{"formula": "ZrHfAl₄N₄", "sg": "P2/m", "xc": "rev-vdW-DF2", "remark": "doubtful: it includes the strain energy of another functional's geometry", "E_mix (ref. Al₂ZrN₂ and Al₂HfN₂, both R3̄m) [meV atom⁻¹]": 0.374}